Formula; Case; Theory; Remark; log10 of the reverse rate constant in s⁻¹ at 300 °C, per site at unit coverages
reaction Ru(CH2CHCHCH2)(PhEt)* → Ru(cyclo[C(CHCH3)CHCHCHCHCH])(CH2CHCHCH2)* + H* on Ru(10-11); PhEt: ethylbenzene; harmonic transition-state theory on rev-vdW-DF2; "this method missed its lab check on barriers; a bond is so stretched that an adsorbate may be little more than its pieces"; 2.9